Simulation summary

CO/W(110), supercell area of 1.14 nm² / rev-vdW-DF2 / work function (7.0 per nm²) 6.15 eV / mean Bader charge per adsorbate (7.0 per nm²) -0.61 e / work function (8.8 per nm²) 6.44 eV / mean Bader charge per adsorbate (8.8 per nm²) -0.46 e / work function (10.5 per nm²) 6.69 eV / mean Bader charge per adsorbate (10.5 per nm²) -0.40 e